First-principles data

LDA run on Cd2SnGeP4 [I-4], +3.6% biaxial strain in the (100) plane, other dimensions held finished: strain energy = 27.35 meV atom⁻¹, average in-plane stress (σxx + σyy)/2 (tensile > 0) = 5.043 GPa
r²SCAN run on AgCuCdSiSe4 [I-4], +3.6% uniaxial strain along [110], other dimensions held finished: strain energy = 8.892 meV atom⁻¹, uniaxial stress (tension positive) = 3.207 GPa